Formula & System & Theory & Remark & Result \\
\hline
CoSi₂(110), Co/Si-terminated: cyclo[C(CCH₃)CHCHCHCH]* → cyclo[C(CCH₂)CHCHCHCH]* + H* & - & optB88-vdW//rev-vdW-DF2 & the same calculation in rev-vdW-DF2 missed its lab check; the surface itself rearranges & barrier height from the adsorbed reactant to the transition state 0.98 eV \\
conversion of the ring species cyclo[CH(O)CHCHCHCHCH]* to cyclo[CCHCHCH(O)CHCH]* with release of H* onto Ir(100) & - & optB88-vdW//rev-vdW-DF2 & the same calculation in rev-vdW-DF2 missed its lab check & barrier height from the adsorbed reactant to the transition state 0.69 eV \\
decomposition of surface-bound CH₂CH(CH)O to surface-bound CHCH(CH)O and hydrogen adatom on Rh(100) & - & optB88-vdW//rev-vdW-DF2 & the same calculation in rev-vdW-DF2 missed its lab check & barrier height from the adsorbed reactant to the transition state 0.74 eV \\
bond-breaking step H₂O* → OH* + hydrogen adatom on ruthenium (0001) with a preadsorbed C₂H₅ density of 5.9 nm⁻² & supercell area of 1.02 nm² & optB88-vdW//rev-vdW-DF2 & the same calculation in rev-vdW-DF2 missed its lab check on clean surfaces' barriers & barrier height from the adsorbed reactant to the transition state 0.70 eV; transition-state energy relative to the separately adsorbed products 1.08 eV; transition-state energy referenced to the vapour-phase reactant 0.46 eV \\
reaction MoCp(CO)2(NO)* → MoCp(CO)2* + NO* on Mo(110) precovered with 9.1 CO per nm² & supercell area of 1.75 nm² & rev-vdW-DF2 & this method missed its lab check on clean surfaces' barriers; an adsorbed state may be short-lived; the barrier may be too high, as the path starts above the reactants' lowest state; the saddle has no imaginary mode on a rigid slab; a lower path, on which other bonds change too, may exist & barrier height from the adsorbed reactant to the transition state 1.72 eV \\
reaction Al(EtCp)(CH3)2* → Al(EtCp)(CH3)* + CH3* on Al/Ni-terminated NiAl(110) & - & r2SCAN+rVV10//rev-vdW-DF2 & the same calculation in rev-vdW-DF2 missed its lab check; an adsorbate's ring lies on the surface, and has nearly left its metal & barrier height from the adsorbed reactant to the transition state 0.41 eV \\
reaction RuCl₂(CO)₃* → RuCl(CO)₃* + Cl* on Al-terminated RuAl(100) precovered with 3.7 C₂H₅ per nm² & supercell area of 1.07 nm² & optB88-vdW//rev-vdW-DF2 & the same calculation in rev-vdW-DF2 missed its lab check on clean surfaces' barriers; the layer rearranges into a higher form than its reference, and a lower one may exist & barrier height from the adsorbed reactant to the transition state 0.60 eV; transition-state energy referenced to the vapour-phase reactant -3.13 eV \\